Formula, Space group, Functional, Reflectivity at 450 nm [%], Reflectivity at 550 nm [%], Reflectivity at 633 nm [%], Reflectivity at 650 nm [%]
Sn2Zn4Zr3, C2/m, r2SCAN, 46, 48, 49, 50
Nb3PdRh4, Pmma, r2SCAN, 60, 60, 62, 63
GaPt3Sr2Zn4, P-4m2, r2SCAN, 53, 63, 66, 66
Ga4La3Pd7, C2/m, r2SCAN, 48, 50, 51, 51
Rh2Pt2Cu, C2/m, r2SCAN, 73, 77, 78, 79
Cu5Zn3, Cmmm, r2SCAN, 46, 75, 93, 94
Ti5RuPd4, P4/mmm, r2SCAN, 45, 47, 47, 48
In3IrMg2, P63/mmc, r2SCAN, 62, 58, 55, 56
Ni2PtZr5, I4/mcm, r2SCAN, 51, 55, 59, 59
ordered NiGa0.25Al0.75, R3, r2SCAN, 54, 51, 43, 44
Pt3Y2, C2/m, r2SCAN, 49, 51, 50, 50
Pt2ScZn4, P42/mnm, r2SCAN, 53, 53, 61, 62
ScMg2CSb, P4/mmm, r2SCAN, 49, 46, 44, 44
HfSiW, Pnma, r2SCAN, 50, 50, 51, 51
La2GaAl3, Fmmm, r2SCAN, 50, 47, 46, 46
HfPd5Zr2, Pbam, r2SCAN, 43, 46, 50, 52
ScNiAu2, I-4m2, r2SCAN, 51, 56, 57, 57
ReSiTa, P-62m, r2SCAN, 52, 52, 48, 47
Al2GaSr2, C2/m, r2SCAN, 44, 44, 50, 51
Y2NiPt4Ga3, P-4m2, r2SCAN, 49, 57, 60, 60
MnNa2O6Os, I4/m, r2SCAN+U, 38, 34, 28, 27
Mg11Cu4Zn9, Cmmm, r2SCAN, 82, 84, 84, 83
Hf6RhGa2, P-62m, r2SCAN, 49, 50, 50, 50
Ba2InPd6Si, R-3m, r2SCAN, 53, 52, 52, 51
NS3Ti3, P21/m, r2SCAN, 33, 42, 46, 46
CaSn3Sr, Cmcm, r2SCAN, 48, 42, 46, 47
AuCTi3, P21/m, r2SCAN, 47, 50, 51, 51
As4Ba3Cd2, C2/m, r2SCAN+rVV10, 40, 40, 37, 36
Au4Pd5W, P4/mmm, r2SCAN, 55, 59, 65, 66
Au2Sb, Cmcm, r2SCAN, 78, 79, 81, 81
FeZn4Zr, F-43m, r2SCAN, 52, 54, 56, 57
RuSn4Zn, I4/mcm, r2SCAN, 59, 60, 59, 58